Q: What does DFT-PBEsol give for the (001) surface of CoNiAs2 (space group Pnnm) (7.2 Å film)?
A: The electronic density of states near the Fermi level (within about 0.4 eV) is 0.667 states/eV per atom.

Q: What does DFT-r2SCAN give for a C_N center (next to 3 Cr and 3 W) in VWCrN3 (space group P3m1) (C doping level: 16.7%)?
A: The electronic density of states near the Fermi level (within about 0.4 eV) is 0.515 states/eV per atom.

Task: estimate the DFT-PBE result for YIrAl (space group Imma).
Answer: electronic density of states near the Fermi level (within about 0.4 eV) 0.623 states/eV per atom

Task: estimate the WC result for D022 NbAl3.
Answer: electronic density of states near the Fermi level (within about 0.4 eV) 0.161 states/eV per atom

Task: estimate the DFT-PBE result for TiVO4 (space group I-4m2).
Answer: electronic density of states near the Fermi level (within about 0.4 eV) 0.450 states/eV per atom, degree of spin polarisation around E_F 91.71 % and maximum spin magnetic moment on a single atom 0.976 μB

Q: What does DFT-r2SCAN give for Ni2BiAsP2 (space group P2_1)?
A: The electronic density of states near the Fermi level (within about 0.4 eV) is 0.311 states/eV per atom.

Q: What does DFT-r2SCAN give for S substituting for N in CrMo3C2N2 (space group P-3m1) (1 in 8) (remark: doubtful)?
A: The electronic density of states near the Fermi level (within about 0.4 eV) is 0.359 states/eV per atom.

Task: estimate the DFT (LDA) result for Ge substituting for Si (next to 2 Ir, 3 Ni and 1 Pt) in IrPtNi2Si4 (space group Pm) (25% Ge).
Answer: electronic density of states near the Fermi level (within about 0.4 eV) 0.318 states/eV per atom

Q: What does PBE+rVV10L give for a Si_Al center in RuNiAl2 (space group Fm-3m) (1 in every 16 substituted)?
A: The electronic density of states near the Fermi level (within about 0.4 eV) is 0.400 states/eV per atom.

Task: estimate the DFT-PBEsol result for TaSn3Se8 (space group P2/m).
Answer: electronic density of states near the Fermi level (within about 0.4 eV) 0.247 states/eV per atom

Task: estimate the DFT-PBE result for Mn substituting for Co in YCo2B2 (space group I4/mmm) (1 in 10).
Answer: electronic density of states near the Fermi level (within about 0.4 eV) 0.444 states/eV per atom

Task: estimate the DFT-PBEsol result for a neutral V_Ga center in Mo2GaC MAX phase (space group P6_3/mmc) (32-atom simulation cell).
Answer: electronic density of states near the Fermi level (within about 0.4 eV) 0.568 states/eV per atom